Computed values

AlGa$_{3}$N$_{4}$(010) [wurtzite (11-20)]/InGaN$_{2}$(010) [wurtzite (10-10)] stack | r2SCAN+rVV10 | work of separation 2.03 J m-2 | shortest interatomic distance across the interface 1.55 Å | interface dipole potential -0.39 eV
TiN(001) on Ti-ended Ti2SnC(0001) (211 MAX structure) | r2SCAN+rVV10 | work of separation 2.99 J m-2 | effective work of adhesion min(W$_{sep}$, 2γ_metal) 2.99 J m-2 | interlayer distance at the interface 2.12 Å